{"compound": "WMoS3Te", "space_group": "P3m1", "system": "tungsten-site indium (In_W), on 1 of 4 sublattice sites", "method": "PET-OMat-S+D3(BJ) (machine-learned potential)", "substitution energy [eV]": 3.92}